Computed values

1. V_O defect in the interface region of a-HfO2 on a-Al2O3, 4.1 Å into the amorphous Al2O3 from interface 1, at a site bonded to 3 Al: TASK (remark: one site in one model; shallow levels aren't counted; a nearby site is lower; a lower state of another sort isn't counted; a lower structure may be missing) stable charge state at the a-HfO2 VBM 2 e, stable charge state with the Fermi level at the conduction band minimum of a-HfO2 0.00 e